Calculated properties

Calculations on Ag₂CaSe₄ [I4₁/a] with PET-MAD-S 1.6 (machine-learned potential) (remark: doubtful: it relaxed to a cell whose proportions differ from the given one's by over 8%) yield a volume of 25.5 Å³ per atom.